Simulation summary

1. SnGeSi2O8 (space group Pmmm): DFT-PBEsol harmonic average of the effective mass of holes over crystal directions 1.397 m_0, GH 136.9 GPa, isotropic Young's modulus in the Voigt–Reuss–Hill (VRH) scheme 346.0 GPa, Poisson's ratio νH in the Hill approximation 0.263, vL (polycrystal) 8.777 km/s
2. Zr3Ge3N8 (space group R3): DFT (LDA) (remark: doubtful) harmonic average of the effective mass of holes over crystal directions 2.000 m_0
3. KYZr2O6 (space group P4/mmm): SCAN (remark: doubtful) harmonic average of the effective mass of holes over crystal directions 1.347 m_0
4. α-quartz GeO2 (space group P3221): GLLB-SC (remark: doubtful) harmonic average of the effective mass of holes over crystal directions 4.505 m_0
5. BaCaTi2O6 (space group P4/mmm), +2% uniaxial strain along [001], other dimensions held: DFT-PBEsol (remark: doubtful) harmonic average of the effective mass of holes over crystal directions 1.181 m_0
6. ScInSi2O7 (space group C2): DFT (LDA) harmonic average of the effective mass of holes over crystal directions 2.381 m_0
7. stannite-type Ag2ZnGeS4: DFT-PBE harmonic average of the effective mass of holes over crystal directions 0.274 m_0
8. TaNbO5 (space group Pm): DFT-PBE (remark: doubtful) harmonic average of the effective mass of holes over crystal directions 2.268 m_0
9. YAl4N5 (space group I4/m): DFT-r2SCAN harmonic average of the effective mass of holes over crystal directions 0.471 m_0
10. Ge2Sn3SiN8 (space group Pm): DFT-PBE (remark: doubtful) harmonic average of the effective mass of holes over crystal directions 2.087 m_0
11. Ba2ZrSnO6 (space group P4/mmm), under uniaxial strain of +3% in the [001] direction: DFT (LDA) (remark: doubtful) harmonic average of the effective mass of holes over crystal directions 1.367 m_0
12. cubic CaZrO3 (space group Pm-3m): DFT-PBE (remark: doubtful) harmonic average of the effective mass of holes over crystal directions 1.277 m_0
13. W3MoS2Se6 (space group P3m1), -1.6% biaxial strain parallel to (0001): GFN1-xTB (tight binding) (remark: doubtful) harmonic average of the effective mass of holes over crystal directions 1.225 m_0
14. GeSSe (space group P3m1): r2SCAN+rVV10 (remark: doubtful) harmonic average of the effective mass of holes over crystal directions 0.512 m_0
15. BN (boron nitride) (space group P-6m2), +2% biaxial strain parallel to (0001): DFT (LDA) (remark: doubtful) harmonic average of the effective mass of holes over crystal directions 0.905 m_0
16. ordered PbS0.5Se0.5 (space group P4/nmm), +0.75% biaxial strain parallel to (001): WC harmonic average of the effective mass of holes over crystal directions 0.120 m_0